Calculated properties

Crystal, Symmetry, Functional, Formation energy [eV/atom]
Rh3Ta2Y2, R-3m, DFT (PBEsol), -0.4